Within r²SCAN on r²SCAN+rVV10 geometries, a free-standing (110) film of 8 cation layers cut from monoclinic (P21/c) HfO2 (in-plane lattice relaxed, with areas as cut, bare) (remark: not checked against measurements) is found to have a surface energy (mean of both faces) of 1.6 J/m2, an energy relative to the bulk monoclinic (P21/c) phase of 479.9 meV per cation and a magnitude of the difference between its faces' vacuum levels of 0.01 eV.

rutile TiO2 with 2 Ga_Ti and 1 V_O per 8-f.u. cell (lowest arrangement found, (110) film at 0% biaxial strain, space group P1) was studied in PBEsol (remark: not checked against measurements; for one orientation of the dopants), where its strain energy relative to the stress-free cell equals 0.0 meV per formula unit and its mean in-plane stress (positive if tensile) equals 0.0 GPa.

An O atom (bonded to 2 In and 2 Ga; 2.43 Å from the defect) at interstitial H (charge +1; as a hydroxyl; nearest metals Zn at 2.2 Å, Ga at 2.3 Å, In at 2.4 Å, In at 2.6 Å and Zn at 2.7 Å) in InGaZnO4 with an amorphous structure was studied in r2SCAN (remark: not checked against measurements; a learned potential made the glass; without the cell's charged background, about 0.2 eV higher per unit of positive charge; with the core hole its sign may differ), where its initial-state O 1s binding-energy shift (relative to its element's mean in the defect-free film) equals 0.68 eV and its initial-state O 1s binding-energy shift (relative to the same atom without the defect) equals 0.06 eV.

Within r²SCAN+rVV10, a slab model of the antipolar orthorhombic Pbca Hf0.5Zr0.5O2 (001) surface (free-standing, 6 cation layers) (indexed on a 10.0 × 5.2 × 5.1 Å cell, Hf and Zr in alternate planes, at -1.5% biaxial strain, bare) (remark: not checked against measurements) is found to have an in-plane stress along the cell's 5.16 Å edge (of the equally strained bulk crystal, positive if tensile) of -8.44 GPa, an in-plane stress perpendicular to the cell's 5.16 Å edge (of the equally strained bulk crystal, positive if tensile) of -7.07 GPa, an in-plane shear stress magnitude along the cell's 5.16 Å edge (of the equally strained bulk crystal) of 0.01 GPa, a surface stress along the cell's 5.16 Å edge (positive if tensile) of -0.69 N/m, a surface stress perpendicular to the cell's 5.16 Å edge (positive if tensile) of 2.29 N/m and a magnitude of the shear surface stress along the cell's 5.16 Å edge of 0.01 N/m.

Within r2SCAN, a substitutional Cl impurity at the O site adjacent to a substitutional Cl impurity at the O site in alpha-Al2O3 (charge 0) (remark: leaves out electrons in basins with no nucleus) is found to have a Bader charge of Al (one atom 1.6 Å from the defect's centre) of 2.07 e, a Bader charge of O (one atom 1.9 Å from the defect's centre) of -1.70 e, a Bader charge of O (one atom 2.3 Å from the defect's centre, the lower in value of 2 sorts there) of -1.70 e, a Bader charge of O (one atom 2.3 Å from the defect's centre, the higher in value of 2 sorts there) of -1.63 e, a Bader charge of O (one atom 2.4 Å from the defect's centre) of -1.70 e and a Bader charge of Al (one atom 2.6 Å from the defect's centre) of 2.49 e.

Within TASK on r²SCAN geometries, Ge-doped GaN (P63mc, 2.78% of Ga sites substituted, 1.2×10²¹ cm⁻³) (periodic array of neutral dopants, at the undoped r2SCAN lattice, no spin-orbit coupling) (remark: the same calculation in HSE06 missed its lab check) is found to have a Fermi level above the valence band edge of 4.213 eV, a rise of the absorption edge of 1.418 eV, an optical effective mass of the electrons of 0.446 m_e and a unscreened plasma energy of 1.94 eV.

the aqueous cleavage of the Si-O bond of SiF2-O in the ring SiF2O(SiH2O)2 (a cluster model of strained SiO2) by acid hydrolysis with H3O⁺ (3 further explicit waters, etchant at 1 mol/L, associative path) was studied in ωB97M-V/SMD//B3LYP-D4 (remark: this method missed its lab check; probably too high, as the hydronium must stay beside the bond), where its gas-phase electronic part of the Gibbs energy barrier at 25 °C equals -6.8 kJ/mol, its continuum solvation part of the Gibbs energy barrier at 25 °C equals 36.3 kJ/mol, its zero-point part of the Gibbs energy barrier at 25 °C equals -4.0 kJ/mol, its thermal enthalpy part of the Gibbs energy barrier at 25 °C equals -0.8 kJ/mol and its entropic (-TΔS) part of the Gibbs energy barrier at 25 °C equals 53.8 kJ/mol.

Within RPBE on rescaled r²SCAN geometries, an unsupported 0.78-nm-thick nanosheet with (111) faces, made of cubic RuAl [Pm-3m, No. 221] (9 atomic layers, both faces Al-terminated, 300 K, current along [10-1]) (remark: not checked against measurements) is found to have a ballistic conductance per width (Fermi level shifted by -0.2 eV) of 7.13 G₀/nm, a ballistic conductance per width (Fermi level shifted by -0.1 eV) of 6.24 G₀/nm, a ballistic conductance per width (Fermi level shifted by +0.1 eV) of 5.21 G₀/nm and a ballistic conductance per width (Fermi level shifted by +0.2 eV) of 6.07 G₀/nm.

the Ir(CH2CHCH2)3* + O* → Ir(CH2CHCH2)2* + CH2CH(CH2)O* step on the (111) surface of Ir was studied in RPBE//rev-vdW-DF2 (remark: this method puts whole depositions too far uphill), where its reaction energy (each species adsorbed separately) equals -1.86 eV.

the CHNC* fragmentation step giving CH* + CN* on an Rh(111) slab was studied in harmonic transition-state theory on rev-vdW-DF2 (remark: this method missed its lab check on barriers), where its log10 of the forward rate constant in s⁻¹ (200 °C) equals 7.7, its log10 of the forward rate constant in s⁻¹ (300 °C) equals 8.7, its log10 of the forward rate constant in s⁻¹ (400 °C) equals 9.4 and its log10 of the backward rate constant in s⁻¹ (300 °C, per site at unit coverages) equals 1.6.

Within harmonic transition-state theory on rev-vdW-DF2, NH2* → NH* + H* on Cu(111) (remark: this method missed its lab check on barriers) is found to have a log10 of the forward rate constant in s⁻¹ (200 °C) of -0.4, a log10 of the forward rate constant in s⁻¹ (300 °C) of 2.0, a log10 of the forward rate constant in s⁻¹ (400 °C) of 3.6 and a log10 of the backward rate constant in s⁻¹ (300 °C, per site at unit coverages) of 4.8.

Within ωB97M-V/C-PCM//B3LYP-D4, the reaction of CH3C(O)OOH with Si(SiH3)2(OSiH3)2 in water to give CH3COOH and Si(SiH3)(OSiH3)3 (undissociated molecules at 1 mol/L in pure water, no explicit solvent) (remark: checked against only a few measurements) is found to have a Gibbs energy of reaction at 25 °C of -552.4 kJ/mol.

the gas-phase reaction Nb(NtBu)F3 → Nb(NtBu)F2 + F was studied in a collision-limit estimate on CCSD(T)//PBE0-D3(BJ) (remark: not checked against measurements), where its log10 of an upper bound on the high-pressure rate constant in s⁻¹ (200 °C) equals -47.4, its log10 of an upper bound on the high-pressure rate constant in s⁻¹ (300 °C) equals -36.0 and its log10 of an upper bound on the high-pressure rate constant in s⁻¹ (400 °C) equals -28.0.

the gas-phase reaction Ti(NMe2)2(OH)2 → Ti(NMe2)2(OH) + OH was studied in a collision-limit estimate on CCSD(T)//PBE0-D3(BJ) (remark: not checked against measurements), where its log10 of an upper bound on the high-pressure rate constant in s⁻¹ (200 °C) equals -34.3, its log10 of an upper bound on the high-pressure rate constant in s⁻¹ (300 °C) equals -25.1 and its log10 of an upper bound on the high-pressure rate constant in s⁻¹ (400 °C) equals -18.7.

Within scalar-relativistic ωB97M-V, the titanium–cadmium neutral-atom pair in isolation (lowest electronic state found, relative to the separate atoms) (remark: not checked against measurements) is found to have an interaction energy (1.3 Å apart) of 42.38 eV, an interaction energy (1.4 Å apart) of 29.25 eV, an interaction energy (1.5 Å apart) of 20.50 eV, an interaction energy (1.6 Å apart) of 14.30 eV, an interaction energy (1.8 Å apart) of 7.048 eV and an interaction energy (2 Å apart) of 3.480 eV.

One Ne atom in hydrogenated amorphous silicon carbonitride (SiCN:H) with 21% H (modelled as Si46N32C26H28) (at one cell's lowest site, centred 2.54 Å from the nearest atom of the undisturbed glass, closest contact Ne to H 2.55 Å, at rest) was studied in r²SCAN+rVV10 (remark: the glass is a bond-switching model), where its harmonic wavenumber of the guest with the glass held still (highest mode) equals 60 cm-1, its harmonic wavenumber of the guest with the glass held still (2nd highest mode) equals 40 cm-1 and its harmonic wavenumber of the guest with the glass held still (3rd highest mode) equals 30 cm-1.